Calculations on polar orthorhombic (Pca21) Hf<sub>0.5</sub>Zr<sub>0.5</sub>O<sub>2</sub> with N on 3.12% of the anion sites and compensating vacancies on 1.56% of the O sites ((111) film, +2% epitaxial strain, one Hf<sub>16</sub>Zr<sub>16</sub>O<sub>61</sub>N<sub>2</sub> SQS supercell) with r2SCAN+rVV10 yield a mean Born effective charge of Hf of 5.21 e, a mean Born effective charge of Zr of 5.26 e, a mean Born effective charge of O of -2.65 e and a mean Born effective charge of N of -3.10 e.